First-principles data

formula  space group  case  theory  remark  result
MgInAl2Si2  Pmn2_1, No. 31  -  DFT (LDA)  -  lattice parameter along the a axis 3.972 angstrom; unit-cell parameter b 7.297 angstrom; c 7.561 angstrom
ordered Ge0.125Si0.875  R3, No. 146  -  SevenNet-0 (machine-learned potential)  -  average volume per atom 19.1 Å³ per atom
Sc2AlN3  C2/m, No. 12  -  DFT-PBEsol  doubtful: the gap is so narrow that the bands may be inverted  me* 0.29 mₑ
Heusler LiPd2Ge  Fm-3m  (110) surface, 8.5 Å film  PET-MAD-S 1.6 (machine-learned potential)  -  γ_surf 0.90 J/m^2